In experiments on SiO2 (amorphous, fused silica), the band gap is 8.7 eV. At the GW (G0W0 from r2SCAN) level, α-cristobalite SiO2 (P41212, tetragonal) shows a calculated band gap of 9.59 eV. According to r2SCAN, Ga3ZnY2 (Pmm2, orthorhombic) has a calculated band gap of 0.00 eV. At the HSE06 level, Cs2KP (P63/mmc) shows a calculated band gap of 0.80 eV. According to HSE06, La(BF4)3 (P63/m) has a calculated band gap of 9.28 eV. According to r2SCAN+rVV10, OsTlLiBr6 (P-31c, trigonal) has a calculated band gap of 0.45 eV. At the r2SCAN+rVV10 level, AuCsSe2 (P4/mbm, tetragonal) shows a calculated band gap of 1.03 eV. At the r2SCAN+U+rVV10 level, CrRb5Cl8 (Cmmm, orthorhombic) shows a calculated band gap of 3.10 eV. At the r2SCAN+rVV10 level, C5H6N2O5 (P-1, triclinic) shows a calculated band gap of 2.72 eV. At the HSE06 level, Ce5AsS4 (I4/mmm, tetragonal) shows a calculated band gap of 0.00 eV. At the r2SCAN level, CuRaLiF6 (P312, trigonal) shows a calculated band gap of 2.15 eV. According to HSE06, PdGdSb (P63mc, hexagonal) has a calculated band gap of 0.00 eV. At the HSE06 level, InMnLiCl6 (P42nm, tetragonal) shows a calculated band gap of 4.01 eV. According to HSE06, CrGa2InS6 (C2/c, monoclinic) has a calculated band gap of 2.06 eV. At the HSE06 level, AlRb3As2 (Ibam, orthorhombic) shows a calculated band gap of 1.03 eV. At the HSE06 level, Mo15Se19 (R-3c, rhombohedral) shows a calculated band gap of 0.00 eV. According to HSE06, PdSr2Sb2 (C2/m, monoclinic) has a calculated band gap of 0.00 eV. At the r2SCAN+rVV10 level, C9H20Cl2N2O5Pt (P-1, triclinic) shows a calculated band gap of 2.79 eV. At the HSE06 level, Sn5TeSe5 (C2/m) shows a calculated band gap of 0.00 eV. At the r2SCAN level, Pd3Co (P4/mmm, tetragonal) shows a calculated band gap of 0.00 eV. At the HSE06 level, C13H13F2IN2 (P-1, triclinic) shows a calculated band gap of 4.20 eV. At the HSE06 level, Zn3Cs2O4 (Ibam, orthorhombic) shows a calculated band gap of 3.72 eV. At the HSE06 level, CaP6N12H4 (Cmce) shows a calculated band gap of 5.67 eV. At the r2SCAN level, VYSb3 (Pbcm, orthorhombic) shows a calculated band gap of 0.00 eV. According to r2SCAN+U, MoCr3Na3O8 (C2/m, monoclinic) has a calculated band gap of 1.47 eV.